{"compound": "DyCr2Ge2", "space_group": "No. 139", "method": "r²SCAN", "mean Bader basin volume (Dy) [Å³]": 17.1, "mean Bader basin volume (Cr) [Å³]": 13.9, "mean Bader basin volume (Ge) [Å³]": 22.4}
{"compound": "Mg(BF4)2", "space_group": "No. 15", "method": "r2SCAN+rVV10", "electrons per atom (filled shells, B 2p)": 0.8, "band centre from the valence band top (filled shells, B 2p) [eV]": -4.29, "electrons per atom (filled shells, F 2p)": 5.6, "band centre from the valence band top (filled shells, F 2p) [eV]": -2.09}
{"compound": "Li4RhPdTl2", "space_group": "No. 115", "method": "r²SCAN", "nearest neighbours (Li–Tl) [Å]": 2.73, "nearest neighbours (Rh–Tl) [Å]": 2.73, "nearest neighbours (Li–Li) [Å]": 2.76, "nearest neighbours (Li–Pd) [Å]": 2.76}
{"compound": "CsLiMgS2", "space_group": "No. 119", "method": "r2SCAN+rVV10", "elastic constant (C11) [GPa]": 70.3, "elastic constant (C12) [GPa]": 12.0, "elastic constant (C13) [GPa]": 17.9, "elastic constant (C33) [GPa]": 45.3, "elastic constant (C44) [GPa]": 16.3, "elastic constant (C66) [GPa]": 26.6}
{"compound": "C14H10MnN6O4", "space_group": "No. 9", "method": "HSE", "computed band gap [eV]": 3.60}
{"compound": "Na2CuMgBr5", "space_group": "No. 36", "method": "r2SCAN+rVV10", "mean electron effective mass [electron masses]": 0.30}
{"compound": "VPdAsO", "space_group": "No. 129", "method": "r²SCAN", "mean Bader basin volume (V) [Å³]": 10.8, "mean Bader basin volume (Pd) [Å³]": 15.8, "mean Bader basin volume (As) [Å³]": 22.4, "mean Bader basin volume (O) [Å³]": 11.0}
{"compound": "Na2BeSiS4", "space_group": "No. 82", "method": "r2SCAN shifted to the HSE06 gap", "refractive index at 589 nm (across c)": 2.14, "refractive index at 589 nm (along c)": 2.10}